MoN2V (P-6, #174) / DFT-PBEsol / ΔHf -0.97 eV/atom
Rh5Zn (P4/mmm, #123), ε_biax = +0.8% in the (001) plane / mBEEF / V/N 13.6 Å^3/atom
RhCo2Al4 (R-3m) / PBEsol+DMFT / long-time d-shell moment in the paramagnet (maximum over sites) 0.186 μB / maximum instantaneous local moment of a d shell 1.327 μB / ratio of the quasiparticle effective mass to the band mass 1.307
Zr3NbGa2C2 (P3m1) / hybrid DFT (HSE06) / theoretical band gap 0.00 eV